Calculated properties

crystal & case & method & remark & 0/-1 CTL with respect to the VBM of Si [eV] \\
\hline
boron substituting for silicon with added hydrogen close to the interface between Si$_{4}$O$_{5}$N$_{2}$ and Si(001) & z = 3.5 Å into Si, with z = 0 at interface 1 & TASK & one site in one model; one charge is only metastable; the same calculation in HSE06 missed its lab check & 1.21 \\